Zn3Tl3Al2GaO12 (#8) / PBE / average nearest-neighbor distance around Ga (CN = 5) 1.997 Å / average nearest-neighbor distance around Al (CN = 5) 1.908 Å
Y3In2Ga3N8 (#8) / PBEsol / average nearest-neighbor distance around Ga (CN = 5) 2.180 Å
Zn6AlGa3O12 (#6) / PBE / average nearest-neighbor distance around Ga (CN = 5) 1.989 Å / average nearest-neighbor distance around Al (CN = 5) 2.040 Å